Q: What does CCSD(T)//ωB97X-D3(BJ) give for the gas-phase dissociative electron attachment e⁻ + LaEtCl2 → LaCl2 + C2H5⁻ (remark: not checked against measurements)?
A: The thermochemical threshold at 0 K is 2.96 eV.

Q: What does r2SCAN-D4//ωB97X-D3(BJ) give for the gas-phase dissociative electron attachment e⁻ + BMe2(OSiMe3) → BMe(OSiMe3)⁻ (rearranged) + CH3 (remark: not checked against measurements)?
A: The thermochemical threshold at 0 K is 2.88 eV.

Task: estimate the ωB97M-V//ωB97X-D3(BJ) result for the gas-phase DI process e⁻ + NbCl₅(NH₃) → 2e⁻ + NbCl₅⁺ + NH₃ (remark: not checked against measurements).
Answer: thermochemical threshold at 0 K 11.29 eV

Task: estimate the ωB97M-V//ωB97X-D3(BJ) result for the electron-induced dipolar dissociation of gaseous WCl₂(OH) into WCl₂⁺ and OH⁻ (remark: not checked against measurements).
Answer: thermochemical threshold at 0 K 11.19 eV

Task: estimate the CCSD(T)//ωB97X-D3(BJ) result for the gas-phase dissociative ionization e⁻ + InCl(NEtMe) → InCl + NEtMe⁺ (rearranged) + 2 e⁻ (remark: not checked against measurements).
Answer: thermochemical threshold at 0 K 5.72 eV

Q: What does B2GP-PLYP-D3(BJ)//ωB97X-D3(BJ) give for free-electron attachment to vapor-phase C₂H₅Cl releasing one hydrogen atom and leaving CH₂ClCH₂⁻ as a loosely bound adduct of its fragments (parent molecule: chloroethane) (remark: not checked against measurements)?
A: The thermochemical threshold at 0 K is 1.29 eV.

Task: estimate the r2SCAN-D4//ωB97X-D3(BJ) result for the gas-phase dissociative electron attachment e⁻ + SiH3(OiPr) → SiH3⁻ + OiPr (remark: not checked against measurements).
Answer: thermochemical threshold at 0 K 3.14 eV

Q: What does r2SCAN-D4//ωB97X-D3(BJ) give for the gas-phase ion-pair formation e⁻ + BMe2F → BMe2⁺ + F⁻ + e⁻ (remark: not checked against measurements)?
A: The thermochemical threshold at 0 K is 9.95 eV.

Task: estimate the B2GP-PLYP-D3(BJ)//ωB97X-D3(BJ) result for the ionizing collision of an electron with a free GeH(OH)₂ molecule producing Ge(OH)₂ + H⁺ + 2e (remark: not checked against measurements).
Answer: thermochemical threshold at 0 K 14.59 eV

Q: What does ωB97M-V//ωB97X-D3(BJ) give for the gas-phase dissociative electron attachment e⁻ + 1-C6H12 → CH2CHCH2CH2CH2 + CH3⁻ (parent molecule: 1-hexene) (remark: not checked against measurements)?
A: The thermochemical threshold at 0 K is 3.73 eV.

Task: estimate the PBE0-D3(BJ)//ωB97X-D3(BJ) result for the gas-phase dissociative electron attachment e⁻ + SeHEt → SeH⁻ + C2H5 (remark: not checked against measurements).
Answer: thermochemical threshold at 0 K 0.50 eV

Task: estimate the PBE0-D3(BJ)//ωB97X-D3(BJ) result for the gas-phase dissociative ionization e⁻ + SiF2(NEtMe) → SiF(NEtMe) + F⁺ + 2 e⁻ (remark: not checked against measurements).
Answer: thermochemical threshold at 0 K 21.91 eV

Q: What does r2SCAN-D4//ωB97X-D3(BJ) give for the reaction SiH₂(OH)₂(g) + e⁻ → SiH₂(OH)⁻(g) + OH(g) (remark: not checked against measurements)?
A: The thermochemical threshold at 0 K is 4.35 eV.

Task: estimate the ωB97M-V//ωB97X-D3(BJ) result for the electron-attachment-induced fragmentation of vapor-phase PtBr₄ into PtBr₃⁻ and neutral Br (remark: not checked against measurements; a ground state's spin is unsure).
Answer: thermochemical threshold at 0 K -2.95 eV

Task: estimate the ωB97M-V//ωB97X-D3(BJ) result for the gas-phase ion-pair formation e⁻ + AlCl2(OiPr) → AlCl(OiPr)⁺ (rearranged) + Cl⁻ + e⁻ (remark: not checked against measurements).
Answer: thermochemical threshold at 0 K 8.47 eV

Q: What does B2GP-PLYP-D3(BJ)//ωB97X-D3(BJ) give for the reaction WO₂(OH)(g) + e⁻ → WO₂(g) + OH⁺(g) + 2e⁻ (remark: not checked against measurements)?
A: The thermochemical threshold at 0 K is 18.26 eV.

Q: What does ωB97M-V//ωB97X-D3(BJ) give for the reaction BCl₂(O₂CH)(g) + e⁻ → BCl(O₂CH)⁺(g) + Cl(g) + 2e⁻ (remark: not checked against measurements)?
A: The thermochemical threshold at 0 K is 11.87 eV.

Task: estimate the PBE0-D3(BJ)//ωB97X-D3(BJ) result for S⁻ formation from gaseous VS₂ by electron-induced ion-pair dissociation, leaving VS⁺ (remark: not checked against measurements).
Answer: thermochemical threshold at 0 K 9.45 eV

Q: What does PBE0-D3(BJ)//ωB97X-D3(BJ) give for the gas-phase dissociative electron attachment e⁻ + Rh(Me-amd)(CO) → Rh(CO) + Me-amd⁻ (Me-amd: N,N'-dimethylacetamidinato) (remark: not checked against measurements)?
A: The thermochemical threshold at 0 K is 1.53 eV.

Q: What does PBE0-D3(BJ)//ωB97X-D3(BJ) give for the electron-attachment-induced fragmentation of vapor-phase IrBr(CO) into Ir(CO)⁻ and neutral Br (remark: not checked against measurements)?
A: The thermochemical threshold at 0 K is 1.80 eV.

Q: What does CCSD(T)//ωB97X-D3(BJ) give for the ionizing collision of an electron with a free CoH₂ molecule producing CoH + H⁺ + 2e (remark: not checked against measurements; spin-contaminated)?
A: The thermochemical threshold at 0 K is 16.13 eV.

Q: What does r2SCAN-D4//ωB97X-D3(BJ) give for the gas-phase dissociative ionization e⁻ + Ti(SiMe3)Cl3 → Ti(SiMe3)Cl2 + Cl⁺ + 2 e⁻ (remark: not checked against measurements)?
A: The thermochemical threshold at 0 K is 17.74 eV.

Task: estimate the r2SCAN-D4//ωB97X-D3(BJ) result for the gas-phase dissociative electron attachment e⁻ + CH2=CF → CF + CH2⁻ (parent molecule: 1-fluorovinyl radical) (remark: not checked against measurements).
Answer: thermochemical threshold at 0 K 4.83 eV

Task: estimate the r2SCAN-D4//ωB97X-D3(BJ) result for the electron-attachment-induced fragmentation of vapor-phase CFClI₂ into CFClI⁻ and neutral I (remark: not checked against measurements).
Answer: thermochemical threshold at 0 K -0.60 eV

Task: estimate the ωB97M-V//ωB97X-D3(BJ) result for the gas-phase ion-pair formation e⁻ + Si(tBu)Cl2 → SiCl2⁻ + tBu⁺ + e⁻ (remark: not checked against measurements).
Answer: thermochemical threshold at 0 K 7.09 eV

Task: estimate the CCSD(T)//ωB97X-D3(BJ) result for the electron-attachment-induced fragmentation of vapor-phase CClBr₂I into CBr₂I⁻ and neutral Cl (remark: not checked against measurements).
Answer: thermochemical threshold at 0 K 0.43 eV

Task: estimate the B2GP-PLYP-D3(BJ)//ωB97X-D3(BJ) result for the reaction Fe(CO)₄(PH₃)(g) + e⁻ → Fe(CO)₄⁻(g) + PH₃(g) (remark: not checked against measurements; the double hybrid and the other functionals disagree; spin-contaminated).
Answer: thermochemical threshold at 0 K 1.15 eV

Q: What does B2GP-PLYP-D3(BJ)//ωB97X-D3(BJ) give for the gas-phase dissociative electron attachment e⁻ + ZnMe2(NCMe) → ZnMe(NCMe) + CH3⁻ (NCMe: acetonitrile) (remark: not checked against measurements)?
A: The thermochemical threshold at 0 K is 3.14 eV.

Q: What does PBE0-D3(BJ)//ωB97X-D3(BJ) give for the gas-phase dissociative ionization e⁻ + Co(C2Me2)(CO)(NO) → Co(CO)(NO)⁺ + MeC≡CMe + 2 e⁻ (C2Me2: 2-butyne) (remark: not checked against measurements)?
A: The thermochemical threshold at 0 K is 9.16 eV.

Task: estimate the ωB97M-V//ωB97X-D3(BJ) result for dissociative electron attachment to gas-phase AlOCl₂ yielding O⁻ and AlCl₂ (remark: not checked against measurements).
Answer: thermochemical threshold at 0 K 3.17 eV

Task: estimate the B2GP-PLYP-D3(BJ)//ωB97X-D3(BJ) result for the gas-phase dissociative ionization e⁻ + Ti(NH2)(NMe2)2 → Ti(NMe2)2⁺ + NH2 + 2 e⁻ (remark: not checked against measurements).
Answer: thermochemical threshold at 0 K 9.79 eV

Q: What does PBE0-D3(BJ)//ωB97X-D3(BJ) give for the gas-phase dissociative electron attachment e⁻ + Mo(dmae) → Mo + dmae⁻ (dmae: 2-dimethylaminoethoxo) (remark: not checked against measurements)?
A: The thermochemical threshold at 0 K is 1.51 eV.